{"formula": "CuAlCl4", "sg": "P2/m", "case": "+1.2% uniaxial strain along [100]", "xc": "PBE+D3(BJ)", "remark": "doubtful", "m_h* (harmonic average over directions) [m_0]": 4.746}